First-principles data

Mg substituting for W at the (211) twin boundary in C11b WSi2, 0.85 nm² per solute atom
functional: RPBE
remark: not checked against measurements
Rice-Wang embrittlement energy per solute atom, signed negative for embrittlers and positive for cohesion enhancers, solute not redistributed after cleavage: -1.88 eV

TiSi2 in Cmcm, orthorhombic, Cl trapped at a vacancy of Si, most stable Si vacancy site, Cl with 4 Ti and 8 Si neighbors
functional: RPBE on rescaled r²SCAN geometries
remark: not checked against measurements; includes the vacancy's move to another kind of site
E_b of interstitial Cl to the vacancy (no ZPE, E_b > 0 for attraction): 4.13 eV
trapping energy of interstitial chlorine at the vacancy (positive if trapping is favourable, including r2SCAN zero-point energy): 4.17 eV

ZnTe (F-43m) with Na on 1.56% of the Zn sites (2.8×10²⁰ cm⁻³), periodic array of neutral dopants, at the undoped r2SCAN+rVV10 lattice, no spin-orbit coupling
functional: r2SCAN
remark: the same calculation in HSE06 missed its lab check
calculated doping-induced change in the separation of the host-like conduction and valence band edges: -0.016 eV

Y2O3(111) (bixbyite, fluorinated, bridging F at 3.1 nm⁻²), surface Y atom (bonded to 4 O and 2 F, and to Cl of the adsorbate; 0.9 Å below the adsorbate-free surface's top heavy atom) beside reacted SiMe3Cl (split into C3H9Si (on O) and Cl (on Y)), coverage = 0.52/nm2
functional: PBEsol ΔSCF on r²SCAN+rVV10 geometries
remark: its lab check passed, but had no case like this; its calibration, in a metal, may not carry over; other products may be lower; less sure for a transition metal in a compound
Y 3d5/2 core-level binding energy (CLBE, from the surface's pre-adsorption vacuum level, aligned to one measured peak): 161.50 eV